Calculated properties

BaIrSbO₆ [P312] / r2SCAN / u_rms of O along c at 298 K: 0.099 Å / r.m.s. amplitude of thermal vibration of O transverse to the c-axis at T = 298 K: 0.094 Å
Cs2Au2TiTe4 [C222] / r²SCAN+rVV10 / square root of the a-axis mean-square displacement of Cs at 298 K: 0.153 Å / rms displacement u_rms of Cs along [010] at T = 298 K: 0.165 Å / u_rms of Cs along c at 298 K: 0.145 Å / square root of the a-axis mean-square displacement of Au at 298 K: 0.143 Å / rms displacement u_rms of Au along [010] at T = 298 K: 0.183 Å / u_rms of Au along c at 298 K: 0.142 Å
Na3Mn2SbO6 [C2/m] / r²SCAN+U / square root of the a-axis mean-square displacement of Na at 298 K: 0.109 Å / rms displacement u_rms of Na along [010] at T = 298 K: 0.101 Å / u_rms of Na along c at 298 K: 0.099 Å / square root of the a-axis mean-square displacement of Mn at 298 K: 0.072 Å / rms displacement u_rms of Mn along [010] at T = 298 K: 0.071 Å / u_rms of Mn along c at 298 K: 0.087 Å
Ag2Zn3F8 [C2/m] / r2SCAN / square root of the a-axis mean-square displacement of Ag at 298 K: 0.139 Å / rms displacement u_rms of Ag along [010] at T = 298 K: 0.170 Å / u_rms of Ag along c at 298 K: 0.173 Å / square root of the a-axis mean-square displacement of Zn at 298 K: 0.162 Å / rms displacement u_rms of Zn along [010] at T = 298 K: 0.121 Å / u_rms of Zn along c at 298 K: 0.120 Å
cobalt sulfarsenide [Pmn2₁] / r2SCAN / square root of the a-axis mean-square displacement of Co at 298 K: 0.057 Å / rms displacement u_rms of Co along [010] at T = 298 K: 0.054 Å / u_rms of Co along c at 298 K: 0.053 Å / square root of the a-axis mean-square displacement of As at 298 K: 0.060 Å / rms displacement u_rms of As along [010] at T = 298 K: 0.057 Å / u_rms of As along c at 298 K: 0.057 Å
Cd₂SnGeAs₄ [I-4] / r²SCAN+rVV10 / u_rms of Cd along c at 298 K: 0.135 Å / r.m.s. amplitude of thermal vibration of Cd transverse to the c-axis at T = 298 K: 0.131 Å / u_rms of Sn along c at 298 K: 0.100 Å / r.m.s. amplitude of thermal vibration of Sn transverse to the c-axis at T = 298 K: 0.105 Å / u_rms of Ge along c at 298 K: 0.096 Å / r.m.s. amplitude of thermal vibration of Ge transverse to the c-axis at T = 298 K: 0.100 Å
Gd₃InO₆ [R-3] / r2SCAN / u_rms of Gd along c at 298 K: 0.070 Å / r.m.s. amplitude of thermal vibration of Gd transverse to the c-axis at T = 298 K: 0.065 Å / u_rms of In along c at 298 K: 0.069 Å / r.m.s. amplitude of thermal vibration of In transverse to the c-axis at T = 298 K: 0.065 Å / u_rms of O along c at 298 K: 0.086 Å / r.m.s. amplitude of thermal vibration of O transverse to the c-axis at T = 298 K: 0.078 Å
BaCr₂O₄ [Pmmn] / r²SCAN+U / square root of the a-axis mean-square displacement of O at 298 K: 0.073 Å / rms displacement u_rms of O along [010] at T = 298 K: 0.076 Å / u_rms of O along c at 298 K: 0.069 Å
LaRhGe₂ [Cmcm] / r2SCAN / square root of the a-axis mean-square displacement of La at 298 K: 0.083 Å / rms displacement u_rms of La along [010] at T = 298 K: 0.080 Å / u_rms of La along c at 298 K: 0.085 Å / square root of the a-axis mean-square displacement of Rh at 298 K: 0.087 Å / rms displacement u_rms of Rh along [010] at T = 298 K: 0.078 Å / u_rms of Rh along c at 298 K: 0.084 Å
Sc4OsCl4 [C2/c] / r2SCAN / square root of the a-axis mean-square displacement of Cl at 298 K: 0.108 Å / rms displacement u_rms of Cl along [010] at T = 298 K: 0.105 Å / u_rms of Cl along c at 298 K: 0.107 Å
Ba₅SrO₆ [C2/m] / r2SCAN / square root of the a-axis mean-square displacement of Ba at 298 K: 0.096 Å / rms displacement u_rms of Ba along [010] at T = 298 K: 0.096 Å / u_rms of Ba along c at 298 K: 0.096 Å / square root of the a-axis mean-square displacement of Sr at 298 K: 0.092 Å / rms displacement u_rms of Sr along [010] at T = 298 K: 0.092 Å / u_rms of Sr along c at 298 K: 0.092 Å
calcium aluminum pentahydride [P2₁/c] / r2SCAN / square root of the a-axis mean-square displacement of H at 298 K: 0.158 Å / rms displacement u_rms of H along [010] at T = 298 K: 0.168 Å / u_rms of H along c at 298 K: 0.152 Å
BaLa2IrO6(O2) [P2/m] / r2SCAN / square root of the a-axis mean-square displacement of Ba at 298 K: 0.085 Å / rms displacement u_rms of Ba along [010] at T = 298 K: 0.075 Å / u_rms of Ba along c at 298 K: 0.112 Å / square root of the a-axis mean-square displacement of La at 298 K: 0.073 Å / rms displacement u_rms of La along [010] at T = 298 K: 0.086 Å / u_rms of La along c at 298 K: 0.063 Å
Ca₂MgSbAs [Cmc2₁] / r²SCAN+rVV10 / square root of the a-axis mean-square displacement of Sb at 298 K: 0.090 Å / rms displacement u_rms of Sb along [010] at T = 298 K: 0.097 Å / u_rms of Sb along c at 298 K: 0.093 Å / square root of the a-axis mean-square displacement of As at 298 K: 0.084 Å / rms displacement u_rms of As along [010] at T = 298 K: 0.101 Å / u_rms of As along c at 298 K: 0.117 Å
post-perovskite sodium zinc fluoride / r2SCAN / square root of the a-axis mean-square displacement of Na at 298 K: 0.106 Å / rms displacement u_rms of Na along [010] at T = 298 K: 0.113 Å / u_rms of Na along c at 298 K: 0.151 Å / square root of the a-axis mean-square displacement of Zn at 298 K: 0.083 Å / rms displacement u_rms of Zn along [010] at T = 298 K: 0.095 Å / u_rms of Zn along c at 298 K: 0.089 Å
ScAl(BO3)2 [R-3] / r2SCAN / u_rms of O along c at 298 K: 0.075 Å / r.m.s. amplitude of thermal vibration of O transverse to the c-axis at T = 298 K: 0.062 Å
gadolinium scandate [Pnma] / r2SCAN / square root of the a-axis mean-square displacement of O at 298 K: 0.078 Å / rms displacement u_rms of O along [010] at T = 298 K: 0.087 Å / u_rms of O along c at 298 K: 0.079 Å
PbIn₂S₄ [Pnma] / r2SCAN / square root of the a-axis mean-square displacement of Pb at 298 K: 0.143 Å / rms displacement u_rms of Pb along [010] at T = 298 K: 0.136 Å / u_rms of Pb along c at 298 K: 0.133 Å / square root of the a-axis mean-square displacement of In at 298 K: 0.112 Å / rms displacement u_rms of In along [010] at T = 298 K: 0.096 Å / u_rms of In along c at 298 K: 0.101 Å
Ca₂Ag₃TaO₆ [C2/m] / r2SCAN / square root of the a-axis mean-square displacement of Ag at 298 K: 0.150 Å / rms displacement u_rms of Ag along [010] at T = 298 K: 0.148 Å / u_rms of Ag along c at 298 K: 0.086 Å / square root of the a-axis mean-square displacement of Ca at 298 K: 0.076 Å / rms displacement u_rms of Ca along [010] at T = 298 K: 0.076 Å / u_rms of Ca along c at 298 K: 0.117 Å
SrCaTe₂ [R-3m] / r²SCAN+rVV10 / u_rms of Sr along c at 298 K: 0.108 Å / r.m.s. amplitude of thermal vibration of Sr transverse to the c-axis at T = 298 K: 0.106 Å / u_rms of Ca along c at 298 K: 0.110 Å / r.m.s. amplitude of thermal vibration of Ca transverse to the c-axis at T = 298 K: 0.112 Å / u_rms of Te along c at 298 K: 0.102 Å / r.m.s. amplitude of thermal vibration of Te transverse to the c-axis at T = 298 K: 0.102 Å
Cs₂S₂O₃·H₂O [C2/m] / r2SCAN / square root of the a-axis mean-square displacement of Cs at 298 K: 0.158 Å / rms displacement u_rms of Cs along [010] at T = 298 K: 0.153 Å / u_rms of Cs along c at 298 K: 0.168 Å / square root of the a-axis mean-square displacement of H at 298 K: 0.212 Å / rms displacement u_rms of H along [010] at T = 298 K: 0.216 Å / u_rms of H along c at 298 K: 0.255 Å
columbite-type magnesium metavanadate [Pbcn] / r2SCAN / square root of the a-axis mean-square displacement of O at 298 K: 0.077 Å / rms displacement u_rms of O along [010] at T = 298 K: 0.080 Å / u_rms of O along c at 298 K: 0.075 Å
Ba₃Hf₂TiO₉ [P-3m1] / r2SCAN / u_rms of O along c at 298 K: 0.082 Å / r.m.s. amplitude of thermal vibration of O transverse to the c-axis at T = 298 K: 0.082 Å
Ca₂Bi₂O₂S₃ [C2/m] / r2SCAN / square root of the a-axis mean-square displacement of O at 298 K: 0.105 Å / rms displacement u_rms of O along [010] at T = 298 K: 0.095 Å / u_rms of O along c at 298 K: 0.096 Å / square root of the a-axis mean-square displacement of S at 298 K: 0.115 Å / rms displacement u_rms of S along [010] at T = 298 K: 0.092 Å / u_rms of S along c at 298 K: 0.166 Å
Sr2Al(CO3)F5 [P21/c] / r2SCAN / square root of the a-axis mean-square displacement of Sr at 298 K: 0.089 Å / rms displacement u_rms of Sr along [010] at T = 298 K: 0.092 Å / u_rms of Sr along c at 298 K: 0.087 Å / square root of the a-axis mean-square displacement of Al at 298 K: 0.079 Å / rms displacement u_rms of Al along [010] at T = 298 K: 0.090 Å / u_rms of Al along c at 298 K: 0.073 Å
Cs₂PdI₂Cl₄ [I4/mmm] / r²SCAN+rVV10 / u_rms of Cs along c at 298 K: 0.157 Å / r.m.s. amplitude of thermal vibration of Cs transverse to the c-axis at T = 298 K: 0.172 Å / u_rms of Pd along c at 298 K: 0.111 Å / r.m.s. amplitude of thermal vibration of Pd transverse to the c-axis at T = 298 K: 0.120 Å / u_rms of I along c at 298 K: 0.125 Å / r.m.s. amplitude of thermal vibration of I transverse to the c-axis at T = 298 K: 0.154 Å
scandium(III) selenide [Fddd] / r2SCAN / square root of the a-axis mean-square displacement of Sc at 298 K: 0.095 Å / rms displacement u_rms of Sc along [010] at T = 298 K: 0.094 Å / u_rms of Sc along c at 298 K: 0.090 Å / square root of the a-axis mean-square displacement of Se at 298 K: 0.090 Å / rms displacement u_rms of Se along [010] at T = 298 K: 0.089 Å / u_rms of Se along c at 298 K: 0.089 Å
CuPtGaO₄ [Imma] / r2SCAN / square root of the a-axis mean-square displacement of Cu at 298 K: 0.111 Å / rms displacement u_rms of Cu along [010] at T = 298 K: 0.098 Å / u_rms of Cu along c at 298 K: 0.104 Å / square root of the a-axis mean-square displacement of Pt at 298 K: 0.056 Å / rms displacement u_rms of Pt along [010] at T = 298 K: 0.050 Å / u_rms of Pt along c at 298 K: 0.053 Å
MnSc2Se2S2 [Cm] / r2SCAN / square root of the a-axis mean-square displacement of Se at 298 K: 0.088 Å / rms displacement u_rms of Se along [010] at T = 298 K: 0.085 Å / u_rms of Se along c at 298 K: 0.085 Å / square root of the a-axis mean-square displacement of S at 298 K: 0.090 Å / rms displacement u_rms of S along [010] at T = 298 K: 0.088 Å / u_rms of S along c at 298 K: 0.085 Å
β-KBiP₂Se₆ / r²SCAN+rVV10 / square root of the a-axis mean-square displacement of P at 298 K: 0.116 Å / rms displacement u_rms of P along [010] at T = 298 K: 0.115 Å / u_rms of P along c at 298 K: 0.121 Å / square root of the a-axis mean-square displacement of Se at 298 K: 0.135 Å / rms displacement u_rms of Se along [010] at T = 298 K: 0.140 Å / u_rms of Se along c at 298 K: 0.137 Å
AgNiInF₆ [P-31c] / r²SCAN+U / u_rms of F along c at 298 K: 0.159 Å / r.m.s. amplitude of thermal vibration of F transverse to the c-axis at T = 298 K: 0.135 Å
Ba₄Ir₃TaO₁₂ [R-3m] / r2SCAN / u_rms of Ba along c at 298 K: 0.091 Å / r.m.s. amplitude of thermal vibration of Ba transverse to the c-axis at T = 298 K: 0.081 Å / u_rms of Ir along c at 298 K: 0.052 Å / r.m.s. amplitude of thermal vibration of Ir transverse to the c-axis at T = 298 K: 0.056 Å / u_rms of Ta along c at 298 K: 0.054 Å / r.m.s. amplitude of thermal vibration of Ta transverse to the c-axis at T = 298 K: 0.055 Å